Q: What does HSE06 give for a Ta substitutional in Si-I (charge -1, spin 1, about Td symmetry, nucleus: Si with 4 Si at 2.36 Å, 8.05 Å from the atom with the most spin, mean of 24 alike)?
A: The net spin on the atom (in its Voronoi cell) is 0.001 electrons.